DFT results

Q: What does PET-MAD give for RbK₂InP₂ in Ibam (temperature: 800)?
A: The max(αa, αb, αc) − min(αa, αb, αc) for 300–800 K (MD, universal ML potential) is 27.1 ppm/°C.

Task: estimate the r²SCAN result for Na₄AsH in I4₁/a.
Answer: calculated Kane energy at the minimum direct band gap 0.93 eV and calculated optical absorption edge minus bandgap 0.16 eV